α-quartz germanium(IV) oxide (P3$_1$21, #152), pair made of Si on the Ge site and F on the O site, charge +1, C1 symmetry, local vibrational mode: the highest of 9 / HSE06 at r2SCAN's lattice (remark: its lab check passed, but had no case like this; may lie within the host's longitudinal optical band) / harmonic vibrational frequency 1063 cm^-1
2H-moly disulfide (P6$_3$/mmc, #194), pair made of H at an interstitial site and Se on the S site, 2H polytype, at the measured lattice, charge 0, C1 symmetry, local vibrational mode: the highest of 3, mainly a stretch of S-H / DFT-PBEsol / harmonic vibrational frequency 1756 cm^-1
amorphous SiO2 with 4.1 OH per nm², band of the O-H stretch of hydrogen-bonded OH bonded to Si (the highest in wavenumber of 3 such; one mode per cell) at the reacting site after the step O-H* + SiMe3(NEt2) → O-SiMe2(NEt2)* + CH4, 1.5 nm² cell / r2SCAN+rVV10 (remark: such values missed their lab check in r2SCAN+rVV10; one small patch, and a learned potential made the glass; the product may have lower forms) / harmonic frequency 3471 cm^-1 / vibrational wavenumber in the harmonic approximation with hydrogen exchanged for deuterium 2528 cm^-1
amorphous HfO$_2$ slab bearing 6.7 OH per square nanometer of surface, band of the Si-O stretch of O bonded to Hf and Si (one mode per cell) at the reacting site after the step O-H* + SiMe3(NMe2) → O-SiMe3* + HNMe2, 1.2 nm² supercell / DFT-PBEsol (remark: such values missed their lab check in r2SCAN+rVV10; one small patch, and a learned potential made the glass; the product may have lower forms) / harmonic frequency 953 cm^-1
otherwise H-terminated Si(110), band of the scissor of SiH2 bonded to C and Ge (one mode per cell) at the reacting site after the step SiH3CH3(g) → SiH2CH3* + H* (at two bonded surface atoms (bare Ge and bare Ge)), 1.3 nm² supercell / r2SCAN+rVV10 (remark: the product may have lower forms) / harmonic frequency 938 cm^-1 / vibrational wavenumber in the harmonic approximation with hydrogen exchanged for deuterium 687 cm^-1
one-third dissociated H$_2$S monolayer on zinc-blende ZnS(110) (one molecule per surface Zn, fragments SH and H), band of the S-H stretch of hydrogen-bonded SH2 bonded to Zn (one mode per cell) at the reacting site after the step S-H* + HfCl4 → S-HfCl3* + HCl, 1.2 nm² supercell / rev-vdW-DF2 (remark: the product may have lower forms) / harmonic frequency 2096 cm^-1
Ir(111) with no preadsorbed species, band of the torsion of CH3 bonded to N (mixed with the skeletal bend at Ti bonded to three Ir and three N; 5 modes per cell) at the reacting site after the step Ti(NMe2)4 → Ti(NMe2)3* + NMe2*, 1.0 nm² supercell / rev-vdW-DF2 (remark: such values missed their lab check in r2SCAN+rVV10; the product may have lower forms) / harmonic vibrational frequency (intensity-weighted average) 324 cm^-1
BN (F-43m), interstitial B, charge 0, C2v symmetry, local vibrational mode: the highest of 3, mainly a stretch of N-B / DFT-r2SCAN / harmonic vibrational frequency 1801 cm^-1 / harmonic LVM frequency for ¹⁰B instead of ¹¹B at the defect B site 1849 cm^-1 / harmonic vibrational frequency with one ¹⁴N atom 1.27 Å from the defect's B replaced by ¹⁵N 1774 cm^-1
hydroxylated (0001) surface of α-Al$_2$O$_3$ at a bridging OH coverage of 15.3 nm⁻², band of the C-C stretch of CH3 bonded to C (mixed with the C-C stretch of C bonded to three C and Ru; skeletal bend at Ru bonded to six C and O; the lower in wavenumber of 2 such; one mode per cell) at the reacting site after the step Ru(dmbd)(CO)3 → Ru(dmbd)(CO)2* + CO (dmbd = 2,3-dimethylbutadiene), 1.4 nm² supercell / DFT-PBEsol (remark: such values missed their lab check in r2SCAN+rVV10; the product may have lower forms) / harmonic frequency 725 cm^-1
wurtzite gallium mononitride, pair made of Si on the Ga site and In on the Ga site, charge +1, C1 symmetry, local vibrational mode: the 5th highest of 7, in a phonon gap / DFT-r2SCAN (remark: its lab check passed, but had no case like this) / harmonic vibrational frequency 400 cm^-1 / ω$_{harm}$ (defect ²⁸Si → ³⁰Si) 395 cm^-1 / harmonic vibrational frequency with one ¹⁴N atom 1.76 Å from the defect's Si replaced by ¹⁵N 399 cm^-1
Ru(0001) with no preadsorbed species, gain peak (mostly the C-O stretch of CO bonded to Ru) in the infrared difference spectrum (after less before, reacting groups only, field normal to the surface, 20 cm-1 line width) of the step W(CO)6 → W(CO)5* + CO*, 1.0 nm² supercell / r2SCAN+rVV10 (remark: such values missed their lab check in r2SCAN+rVV10; the product may have lower forms) / harmonic frequency 2013 cm^-1
Si0.5Ge0.5(100)-(2×1), with one H on each dimer atom, gain peak (mostly the Ge-H stretch of GeH bonded to three Si) in the infrared difference spectrum (after less before, reacting groups only, field normal to the surface, 20 cm-1 line width) of the step Si-H* + Hf(NEtMe)4 → Si-Hf(NEtMe)3* + HNEtMe, 1.2 nm² cell / r2SCAN+rVV10 (remark: one random arrangement of the alloy; the product may have lower forms) / harmonic frequency 2045 cm^-1
NH$_2$/NH-terminated β-Si$_3$N$_4$(0001) (6.0 NH$_2$ nm⁻², 6.0 NH nm⁻²), band of the Ru-C stretch of CH bonded to two C and Ru (mixed with the skeletal bend at CH bonded to two C and Ru; one mode per cell) at the reacting site after the step Ru(chd)(CO)3 → Ru(chd)(CO)2* + CO (chd = 1,3-cyclohexadiene), 1.5 nm² supercell / DFT-PBEsol (remark: such values missed their lab check in r2SCAN+rVV10; the product may have lower forms) / harmonic frequency 447 cm^-1
diamond-cubic germanium, pair made of H at an interstitial site and a Sn substitutional, at the measured lattice, charge -1, C3v symmetry, local vibrational mode: the 2nd highest of 2, a bend or wag of H across its bond to Ge, 2-fold degenerate / DFT-r2SCAN (remark: the cell may be too small) / harmonic vibrational frequency 729 cm^-1 / harmonic wavenumber for a supercell of 64 lattice sites with single-k-point sampling 754 cm^-1 / harmonic vibrational frequency of the deuterated defect (H → D) 518 cm^-1
hydroxylated hexagonal La2O3(0001), with 10.0 OH per nm², loss peak (mostly the O-H stretch of weakly hydrogen-bonded OH bonded to three La; the higher in wavenumber of 2 such) in the infrared difference spectrum (after less before, reacting groups only, field normal to the surface, 20 cm-1 line width) of the step O-H* + O-HfCl3* → (O)2HfCl2* + HCl (earlier: HfCl4 binds at O-H and loses Cl as HCl), 1.2 nm² cell / r2SCAN+rVV10 (remark: such values missed their lab check in r2SCAN+rVV10; one of several forms of this termination; the product may have lower forms) / harmonic frequency 3759 cm^-1
amorphous InGaZnO$_4$ slab bearing 6.9 OH per square nanometer of surface, band of the symmetric Si-O stretch of O bonded to C and Si (mixed with the O-C stretch of CH2 bonded to C and O; Ga-O stretch of O bonded to Ga and Si; one mode per cell) at the reacting site after the step O-H* + Si(OEt)4 → O-Si(OEt)3* + EtOH, 1.2 nm² supercell / r2SCAN+rVV10 (remark: such values missed their lab check in r2SCAN+rVV10; one small patch, and a learned potential made the glass; the product may have lower forms) / harmonic frequency 712 cm^-1 / vibrational wavenumber in the harmonic approximation with hydrogen exchanged for deuterium 681 cm^-1
cubic diindium trioxide, pair made of N on the O site and N on the O site, charge +2, C2 symmetry, local vibrational mode: the only one, mainly a stretch of N-N / PBEsol at r2SCAN's lattice (remark: its lab check passed, but had no case like this) / harmonic vibrational frequency 1333 cm^-1
zincite (zinc monoxide), pair made of a Zn vacancy defect and N on the O site, charge -2, Cs symmetry, local vibrational mode: the 3rd highest of 3, in a phonon gap / HSE06 at r2SCAN's lattice (remark: its lab check passed, but had no case like this) / harmonic vibrational frequency 318 cm^-1
zinc-blende GaAs (F-43m), B on Ga's site next to interstitial H, charge +1, Cs symmetry, local vibrational mode: the highest of 6, mainly a stretch of As-H / HSE06 at r2SCAN's lattice (remark: the structure may be metastable in r2SCAN; rough, as the stretch pulls hard on its neighbours) / harmonic wavenumber for a supercell of 64 lattice sites with single-k-point sampling 2085 cm^-1
zinc-blende GaP (F-43m), vacancy of P next to interstitial H, charge +2, C3v symmetry, local vibrational mode: the highest of 2, mainly a stretch of Ga-H / PBEsol at r2SCAN's lattice / harmonic wavenumber for a supercell of 64 lattice sites with single-k-point sampling 1469 cm^-1
Mo(110) with no preadsorbed species, band of the umbrella of CH3 bonded to C (mixed with the antisymmetric deformation of CH3 bonded to C; the higher in wavenumber of 2 such; one mode per cell) at the reacting site before the step Et* + H* → C2H6 (earlier: C2H6 dissociates at a bond to H), 1.1 nm² supercell / r2SCAN+rVV10 (remark: such values missed their lab check in r2SCAN+rVV10) / harmonic frequency 1570 cm^-1 / vibrational wavenumber in the harmonic approximation with hydrogen exchanged for deuterium 1160 cm^-1
w-aluminium nitride, pair made of H at an interstitial site and an Al vacancy defect, charge -1, C1 but nearly Cs symmetry, local vibrational mode: the highest of 3, mainly a stretch of N-H / HSE06 at r2SCAN's lattice / harmonic vibrational frequency 3311 cm^-1